Within DFT-PBEsol, isolated Mn_ad on Cu(110) (biaxial tension, ε = 3%) (remark: the same calculation in r2SCAN+rVV10 missed its lab check on metal adatoms; the adatom is metastable, as it's lower once it enters or rearranges the surface) is found to have an Ead, free-atom reference (negative for exothermic adsorption) of -3.471 eV.